Computed values

Calculations on the (1 1 1) face of Cd3 Sm2 Sn3 in Pmmm, #47 with r²SCAN+rVV10 yield a work function of 3.84 eV.
Calculations on the (0 0 1) face of C3 Ti4 in C2/m, #12 with r²SCAN yield a work function of 3.02 eV.
With r²SCAN+rVV10, we obtain for the (0 3 1) face of Ag6 Dy3 Sn5 in Immm, #71 a work function of 3.91 eV.
Calculations on the (1 1 3) face of As1 Cu1 Hf1 Si1 in P4/nmm, #129 with r²SCAN+rVV10 yield a work function of 4.55 eV.
Calculations on the (100) surface of Cu3As in I-43d with GGA-PBEsol yield a work function of 4.82 eV.
With r²SCAN, we obtain for the (1 0 2) face of Ge2 Ni2 Sr1 in I4/mmm, #139 (spin polarization neglected) a work function of 3.83 eV.
Calculations on the (210) surface of Hf2ZrSi2 in P4/mbm with r²SCAN yield a work function of 3.88 eV.
Calculations on the (100) surface of Ti3TaN2 in Cmcm with r²SCAN yield a work function of 3.56 eV.
Calculations on the (0001) surface of Nb2IrTe6 in P-31m with r²SCAN+rVV10 yield a work function of 4.55 eV.
With RPBE, we obtain for the (1 1 6) face of Ce1 In6 Pd2 Sn1 in I4/mmm, #139 a work function of 3.85 eV.
Calculations on the (1 1 1) face of Gd2 In1 Ni2 in Cmmm, #65 with r²SCAN yield a work function of 3.52 eV.
With r²SCAN, we obtain for the (1 1 0) face of Ni1 Pr1 Si2 in Cmcm, #63 (spin polarization neglected) a work function of 2.90 eV.
Calculations on the (10-10) face of 6H-BaRuO3 in P63/mmc, #194 with r²SCAN yield a work function of 3.29 eV.
Calculations on the (11-23) face of C2 N4 Ti9 in P-3c1, #165 with GGA-PBEsol yield a work function of 4.01 eV.
With RPBE, we obtain for the (2 1 0) face of In2 Sb1 Se1 in P4/mmm, #123 a work function of 4.32 eV.
With r²SCAN, we obtain for the (0 0 1) face of B1 Pd4 in C2/c, #15 a work function of 5.01 eV.
With r²SCAN, we obtain for the (1 1 2) face of Ga2 Pd2 Sr1 in P4/nmm, #129 a work function of 3.52 eV.
With r²SCAN, we obtain for the (11-20) face of hexagonal VSi2 a work function of 4.30 eV. In the lab, VSi2 (P6222) shows a work function of 3.2 eV (298 K).
With r²SCAN, we obtain for the (10-13) surface of ZrCuGa in P63/mmc a work function of 3.77 eV.
Calculations on the (101) surface of W2Mo3Si3 in Ibam with r²SCAN yield a work function of 4.51 eV.
With r²SCAN, we obtain for the (1 1 0) face of Ga4 Hg1 Rh5 in P4/mmm, #123 a work function of 4.79 eV.
Calculations on the (1 1 0) face of Mo3 N1 Pt2 in P4132, #213 with r²SCAN yield a work function of 4.75 eV.
Calculations on the (0 1 0) face of B1 Pd3 in Pnma, #62 with r²SCAN yield a work function of 4.30 eV.
With r²SCAN, we obtain for the (10-14) face of Al2 Fe4 Rh1 in R-3m, #166 a work function of 4.22 eV.